Simulation summary

[HSE06] monoclinic ZrO2 [P21/c], interstitial In, in the lowest form on its migration path (remark: a rival form or path lies close; not checked against measurements): lowest diagonal component of the elastic dipole tensor in its principal axes, for charge state +1 and a Fermi level at the valence band edge (positive if it swells the crystal) = 11.5 eV, P2 (principal elastic dipole components ordered P1 ≤ P2 ≤ P3, positive = expansive), q = +1, EF = E_VBM = 22.4 eV, largest principal value of the elastic dipole tensor in charge state +1 with the Fermi level at the VBM (positive for lattice expansion) = 29.0 eV
[HSEsol] diamond cubic Si [Fd-3m], B on Si's site next to Ga on Si's site, in its lowest form at each charge (remark: the pair may not be bound): lowest diagonal component of the elastic dipole tensor in its principal axes, for charge state -2 and a Fermi level at the valence band edge (positive if it swells the crystal) = -9.4 eV, P2 (principal elastic dipole components ordered P1 ≤ P2 ≤ P3, positive = expansive), q = -2, EF = E_VBM = -9.4 eV, largest principal value of the elastic dipole tensor in charge state -2 with the Fermi level at the VBM (positive for lattice expansion) = -8.8 eV
[HSE06] alpha-gallium nitride, Zr–vacancy defect pair (Zr_Ga–V_Ga), in the energetically most favorable arrangement on its migration route (remark: a rival form or path lies close; not checked against measurements): lowest diagonal component of the elastic dipole tensor in its principal axes, for charge state -2 and a Fermi level at the valence band edge (positive if it swells the crystal) = 1.6 eV, P2 (principal elastic dipole components ordered P1 ≤ P2 ≤ P3, positive = expansive), q = -2, EF = E_VBM = 13.6 eV, largest principal value of the elastic dipole tensor in charge state -2 with the Fermi level at the VBM (positive for lattice expansion) = 15.2 eV
[HSE06] monoclinic hafnium oxide [P21/c], F–vacancy defect pair (F_O–V_O), charge-state-specific ground-state geometry (remark: not checked against measurements): lowest diagonal component of the elastic dipole tensor in its principal axes, for charge state +1 and a Fermi level at the valence band edge (positive if it swells the crystal) = -4.6 eV, P2 (principal elastic dipole components ordered P1 ≤ P2 ≤ P3, positive = expansive), q = +1, EF = E_VBM = 0.3 eV, largest principal value of the elastic dipole tensor in charge state +1 with the Fermi level at the VBM (positive for lattice expansion) = 1.9 eV
[HSE06] 4H-SiC [P63mc], F on C's site next to P on Si's site, in its lowest form at each charge (remark: not checked against measurements): lowest diagonal component of the elastic dipole tensor in its principal axes, for charge state +1 and a Fermi level at the valence band edge (positive if it swells the crystal) = -0.2 eV, P2 (principal elastic dipole components ordered P1 ≤ P2 ≤ P3, positive = expansive), q = +1, EF = E_VBM = 8.7 eV, largest principal value of the elastic dipole tensor in charge state +1 with the Fermi level at the VBM (positive for lattice expansion) = 15.8 eV
[HSE06] quartz (silica) [P3221], B–C defect pair (B_Si–C_O), charge-state-specific ground-state geometry (remark: the supercell may bias an open shell's anisotropy; not checked against measurements): lowest diagonal component of the elastic dipole tensor in its principal axes, for charge state -1 and a Fermi level at the valence band edge (positive if it swells the crystal) = -2.5 eV, P2 (principal elastic dipole components ordered P1 ≤ P2 ≤ P3, positive = expansive), q = -1, EF = E_VBM = -1.6 eV, largest principal value of the elastic dipole tensor in charge state -1 with the Fermi level at the VBM (positive for lattice expansion) = 3.2 eV
[DD-r2SCAN] C-type yttrium oxide, F–H defect pair (F_O–H_i), charge-state-specific ground-state geometry (remark: the pair may not be bound; not checked against measurements): lowest diagonal component of the elastic dipole tensor in its principal axes, for charge state +2 and a Fermi level at the valence band edge (positive if it swells the crystal) = 2.3 eV, P2 (principal elastic dipole components ordered P1 ≤ P2 ≤ P3, positive = expansive), q = +2, EF = E_VBM = 4.7 eV, largest principal value of the elastic dipole tensor in charge state +2 with the Fermi level at the VBM (positive for lattice expansion) = 6.2 eV
[DD-r2SCAN] ordered Hf0.5Zr0.5O2 [Pc], F on the O site, ordered phase of the alloy, minimum-energy defect configuration at each q (remark: the supercell may bias an open shell's anisotropy; not checked against measurements): lowest principal elastic dipole moment at charge 0 (positive sign: defect expands the lattice) = 1.0 eV, middle principal value of the elastic dipole tensor Pij at q = 0 (positive = expands the crystal) = 3.6 eV, maximum eigenvalue of the elastic dipole tensor Pij for q = 0 (positive = expansive) = 8.8 eV
[DD-r2SCAN] rhombohedral lanthanum aluminate [R-3c], Mg on the Al site, charge-state-specific ground-state geometry (remark: rough, as the host's stress is far from linear; the supercell may bias an open shell's anisotropy; not checked against measurements): lowest diagonal component of the elastic dipole tensor in its principal axes, for charge state +1 and a Fermi level at the valence band edge (positive if it swells the crystal) = 3.2 eV, P2 (principal elastic dipole components ordered P1 ≤ P2 ≤ P3, positive = expansive), q = +1, EF = E_VBM = 12.0 eV, largest principal value of the elastic dipole tensor in charge state +1 with the Fermi level at the VBM (positive for lattice expansion) = 18.1 eV
[r2SCAN] theta-Al2O3 [C2/m], F on O's site next to interstitial H, in its lowest form at each charge (remark: not checked against measurements): lowest diagonal component of the elastic dipole tensor in its principal axes, for charge state -2 and a Fermi level at the valence band edge (positive if it swells the crystal) = 6.7 eV, P2 (principal elastic dipole components ordered P1 ≤ P2 ≤ P3, positive = expansive), q = -2, EF = E_VBM = 12.3 eV, largest principal value of the elastic dipole tensor in charge state -2 with the Fermi level at the VBM (positive for lattice expansion) = 23.2 eV
[DD-r2SCAN] beta-silicon nitride, Pb on the Si site, charge-state-specific ground-state geometry (remark: not checked against measurements): lowest principal elastic dipole moment at charge 0 (positive sign: defect expands the lattice) = 21.2 eV, middle principal value of the elastic dipole tensor Pij at q = 0 (positive = expands the crystal) = 25.4 eV, maximum eigenvalue of the elastic dipole tensor Pij for q = 0 (positive = expansive) = 26.1 eV
[HSE06] cubic diamond (carbon), substitutional W, charge-state-specific ground-state geometry: lowest diagonal component of the elastic dipole tensor in its principal axes, for charge state -1 and a Fermi level at the valence band edge (positive if it swells the crystal) = 42.3 eV, P2 (principal elastic dipole components ordered P1 ≤ P2 ≤ P3, positive = expansive), q = -1, EF = E_VBM = 42.3 eV, largest principal value of the elastic dipole tensor in charge state -1 with the Fermi level at the VBM (positive for lattice expansion) = 50.0 eV
[DD-r2SCAN] wurtzite AlN [P63mc], C on N's site next to Ti on Al's site, in its lowest form at each charge (remark: not checked against measurements): lowest diagonal component of the elastic dipole tensor in its principal axes, for charge state -1 and a Fermi level at the valence band edge (positive if it swells the crystal) = 3.1 eV, P2 (principal elastic dipole components ordered P1 ≤ P2 ≤ P3, positive = expansive), q = -1, EF = E_VBM = 16.8 eV, largest principal value of the elastic dipole tensor in charge state -1 with the Fermi level at the VBM (positive for lattice expansion) = 19.0 eV
[r2SCAN] wurtzite zinc oxide [P63mc], Na–vacancy defect pair (Na_Zn–V_Zn), in the energetically most favorable arrangement on its migration route (remark: the pair may not be bound; a rival form or path lies close; not checked against measurements): lowest diagonal component of the elastic dipole tensor in its principal axes, for charge state -3 and a Fermi level at the valence band edge (positive if it swells the crystal) = 5.3 eV, P2 (principal elastic dipole components ordered P1 ≤ P2 ≤ P3, positive = expansive), q = -3, EF = E_VBM = 5.7 eV, largest principal value of the elastic dipole tensor in charge state -3 with the Fermi level at the VBM (positive for lattice expansion) = 5.8 eV
[HSE06] β-Ga2O3 [C2/m], F on O's site next to interstitial H, in its lowest form at each charge (remark: not checked against measurements): lowest principal elastic dipole moment at charge 0 (positive sign: defect expands the lattice) = 3.2 eV, middle principal value of the elastic dipole tensor Pij at q = 0 (positive = expands the crystal) = 8.0 eV, maximum eigenvalue of the elastic dipole tensor Pij for q = 0 (positive = expansive) = 12.9 eV
[DD-r2SCAN] magnesium oxide [Fm-3m], Na–vacancy defect pair (Na_Mg–V_O), charge-state-specific ground-state geometry (remark: not checked against measurements): lowest diagonal component of the elastic dipole tensor in its principal axes, for charge state +1 and a Fermi level at the valence band edge (positive if it swells the crystal) = 5.4 eV, P2 (principal elastic dipole components ordered P1 ≤ P2 ≤ P3, positive = expansive), q = +1, EF = E_VBM = 10.4 eV, largest principal value of the elastic dipole tensor in charge state +1 with the Fermi level at the VBM (positive for lattice expansion) = 10.4 eV